DFT results

When an O atom (bonded to 3 Ga; 2.42 Å from the defect) at an O vacancy (charge +2; the missing O was bonded to 3 Ga; nearest metals Ga at 1.6 Å, Ga at 2.1 Å, Ga at 2.2 Å, Ga at 3.1 Å and Ga at 3.3 Å) in amorphous Ga2O3 is calculated with r2SCAN (remark: such values missed their lab check; a learned potential made the glass; includes a lasting rearrangement of the glass), the NQCC C_Q for ¹⁷O is 5.57 MHz and the η_Q is 0.73.

We ran DD-PBE0 on HSE06 geometries on the Al(Si)-Al(Si) complex in 4H-carborundum (4H polytype, charge -1, spin 1/2, on the hexagonal site of Si and the hexagonal site of Si, about Cs symmetry, nucleus: Si with 4 C at 1.83 to 1.90 Å, 1.83 Å from the atom with the most spin, mean of 2 alike) and found that its Voronoi spin population of the atom is 0.002 electrons.